Computed values

Co2AlSi [Fm-3m] / r2SCAN meta-GGA / V/N: 10.8 Å3/atom